Computed values

At the r²SCAN level, N2NbTi (space group Pmc21, #26) shows a volume of 10.3 Å³/atom.